Crystal	Theory	Shortest interatomic distance across the interface [Å]	Interfacial dipole shift [eV]
P63/mcm Mn5Ge3(0001) on R-3m Bi2Se3(0001)	r2SCAN+rVV10	2.55	-1.43